Computed values

Ag2Au3Sn intermetallic (Cmmm) | r2SCAN meta-GGA | distance between the nearest silver and gold atoms: 2.87 Å | distance between the nearest gold and tin atoms: 2.93 Å
vanadium ruthenium phosphide (VRu2P) (Cmcm) | r2SCAN meta-GGA | distance between the nearest ruthenium and phosphorus atoms: 2.37 Å | distance between the nearest vanadium and ruthenium atoms: 2.63 Å
potassium indium plutonium oxide (K2InPu3O12) (C2) | r2SCAN meta-GGA | distance between the nearest plutonium and oxygen atoms: 1.89 Å | distance between the nearest indium and oxygen atoms: 2.10 Å | distance between the nearest potassium and oxygen atoms: 2.91 Å
Mo2NiRh6 (C2/m) | r2SCAN meta-GGA | distance between the nearest molybdenum and rhodium atoms: 2.61 Å | distance between the nearest nickel and rhodium atoms: 2.61 Å | smallest rhodium–rhodium separation d_min: 2.66 Å